{"formula": "Y2Si2O7 in the amorphous state", "case": "reaction Si-O + HF → Si-F + H-O of one molecule with one Si-O bond, for one representative 1.64 Å Si–O bond, attacked Si coordinated by 4 O, leaving O by 2 Si, Si–O–Si angle 134°", "xc": "transition-state theory on r2SCAN+rVV10", "remark": "not checked against measurements; a learned potential made the glass; other bonds change too; the search is unsure in glasses with a metal; rough, as the saddle's unstable mode wasn't resolved; leaves out any barrier to the bond's final parting; no tunnelling or back reaction", "log10 of the rate in s⁻¹, normalized per bond, at the equilibrium gas loading for 1 bar and 400 °C": -2.8, "log10 of the rate in s⁻¹, normalized per bond, at the equilibrium gas loading for 1 bar and 900 °C": 0.7}
{"formula": "amorphous GeO2", "case": "reaction Ge-O + NH3 → Ge-NH2 + H-O of one molecule with one Ge-O bond, at one 1.76 Å bond picked as typical, with the attacked Ge bonded to O at 1.74, O at 1.75, O at 1.76 and O at 1.77 Å, and the leaving O to 2 Ge at an angle of 126° to the bond", "xc": "transition-state theory on r2SCAN+rVV10", "remark": "not checked against measurements; a learned potential made the glass; other bonds change too; the highest of 2 saddles; rough, as the saddle's unstable mode wasn't resolved; the attacked bond doesn't fully break; a higher saddle may lie on the way; no tunnelling or back reaction", "log10 of the rate in s⁻¹, normalized per bond, at the equilibrium gas loading for 1 bar and 400 °C": -1.7, "log10 of the rate in s⁻¹, normalized per bond, at the equilibrium gas loading for 1 bar and 900 °C": 1.2}
{"formula": "Zr2Al2O7 in the amorphous state", "case": "reaction Al-O + H2 → Al-H + H-O of one molecule with one Al-O bond, single typical site, bond length 1.73 Å, target Al coordination: 4 O, leaving O coordination: 2 Al and 1 Zr, angles to the bond at O: 117°, 130°", "xc": "transition-state theory on r2SCAN+rVV10", "remark": "not checked against measurements; a learned potential made the glass; other bonds change too; may be several orders of magnitude too high; the search is unsure in glasses with a metal; rough, as the saddle's unstable mode wasn't resolved; the attacked bond doesn't fully break; no tunnelling or back reaction", "log10 of the rate in s⁻¹, normalized per bond, at the equilibrium gas loading for 1 bar and 25 °C": -33.7}
{"formula": "amorphous Hf2Si2O5N2", "case": "reaction Si-N + HBr → Si-Br + H-N of one molecule with one Si-N bond, at one 1.78 Å bond picked for a low transition state, with the attacked Si bonded to 2 O and 2 N, and the leaving N to 1 Si and 3 Hf at angles of 98°, 112° and 136° to the bond", "xc": "transition-state theory on r2SCAN+rVV10", "remark": "not checked against measurements; a learned potential made the glass; other bonds change too; may be several orders of magnitude too high; the search is unsure in glasses with a metal; the highest of 2 saddles; rough, as the saddle's unstable mode wasn't resolved; a higher saddle may lie on the way; no tunnelling or back reaction", "log10 of the rate in s⁻¹, normalized per bond, at the equilibrium gas loading for 1 bar and 25 °C": -30.5}
{"formula": "InGaZnO4 in the amorphous state", "case": "reaction Ga-O + H2O → Ga-OH + H-O of one molecule with one Ga-O bond, single typical site, bond length 1.84 Å, target Ga coordination: 4 O, leaving O coordination: 2 Ga and 1 Zn, angles to the bond at O: 118°, 122°", "xc": "transition-state theory on r2SCAN+rVV10", "remark": "not checked against measurements; a learned potential made the glass; other bonds change too; may be several orders of magnitude too high; the search is unsure in glasses with a metal; the attacked bond doesn't fully break; includes a lasting rearrangement of the glass; no tunnelling or back reaction", "log10 of the rate in s⁻¹, normalized per bond, at the equilibrium gas loading for 1 bar and 25 °C": -17.3}
{"formula": "amorphous SrTiO3", "case": "reaction Sr-O + H2 → Sr-H + H-O of one molecule with one Sr-O bond, at one 2.36 Å bond picked as typical, with the attacked Sr bonded to 8 O, and the leaving O to 1 Ti and 3 Sr at angles of 102°, 110° and 118° to the bond", "xc": "transition-state theory on r2SCAN+rVV10", "remark": "not checked against measurements; a learned potential made the glass; other bonds change too; may be several orders of magnitude too high; the search is unsure in glasses with a metal; reducing the cations instead may be far more favourable; the attacked bond doesn't fully break; no tunnelling or back reaction", "log10 of the rate in s⁻¹, normalized per bond, at the equilibrium gas loading for 1 bar and 25 °C": -24.2}
{"formula": "La2Si2O7 in the amorphous state", "case": "reaction La-O + H2 → La-H + H-O of one molecule with one La-O bond, at one 2.36 Å bond selected for low transition-state and product energies, attacked La coordinated by 7 O, leaving O by 3 La, La–O–La angles of 109° and 110° to the breaking bond", "xc": "transition-state theory on r2SCAN+rVV10", "remark": "not checked against measurements; a learned potential made the glass; may be several orders of magnitude too high; the search is unsure in glasses with a metal; the attacked bond doesn't fully break; no tunnelling or back reaction", "log10 of the rate in s⁻¹, normalized per bond, at the equilibrium gas loading for 1 bar and 25 °C": 0.7}
{"formula": "amorphous La2Hf2O7", "case": "reaction Hf-O + NH3 → Hf-NH2 + H-O of one molecule with one Hf-O bond, at one 2.02 Å bond picked as typical, with the attacked Hf bonded to 6 O, and the leaving O to 2 Hf and 1 La at angles of 104° and 138° to the bond", "xc": "transition-state theory on r2SCAN+rVV10", "remark": "not checked against measurements; a learned potential made the glass; other bonds change too; the search is unsure in glasses with a metal; the attacked bond doesn't fully break; no tunnelling or back reaction", "log10 of the rate in s⁻¹, normalized per bond, at the equilibrium gas loading for 1 bar and 400 °C": -11.9, "log10 of the rate in s⁻¹, normalized per bond, at the equilibrium gas loading for 1 bar and 900 °C": -4.8}
{"formula": "SnO2 in the amorphous state", "case": "reaction Sn-O + NH3 → Sn-NH2 + H-O of one molecule with one Sn-O bond, single typical site: bond length 2.07 Å, Sn under attack with 5 O neighbors, departing O with 3 Sn neighbors and angles to the bond of 113° and 128°", "xc": "transition-state theory on r2SCAN+rVV10", "remark": "not checked against measurements; a learned potential made the glass; other bonds change too; may be several orders of magnitude too high; the search is unsure in glasses with a metal; the attacked bond doesn't fully break; includes a lasting rearrangement of the glass; no tunnelling or back reaction", "log10 of the rate in s⁻¹, normalized per bond, at the equilibrium gas loading for 1 bar and 25 °C": -46.5}
{"formula": "MgSiO3 in the amorphous state", "case": "reaction Si-O + H2 → Si-H + H-O of one molecule with one Si-O bond, one site chosen for a low-lying TS, bond length 1.56 Å, attacked Si neighbors: 4 O, leaving O neighbors: 1 Si + 1 Mg, Si–O–Mg angle: 144°", "xc": "transition-state theory on r2SCAN+rVV10", "remark": "not checked against measurements; a learned potential made the glass; may be several orders of magnitude too high; the search is unsure in glasses with a metal; the attacked bond doesn't fully break; no tunnelling or back reaction", "log10 of the rate in s⁻¹, normalized per bond, at the equilibrium gas loading for 1 bar and 25 °C": -21.9}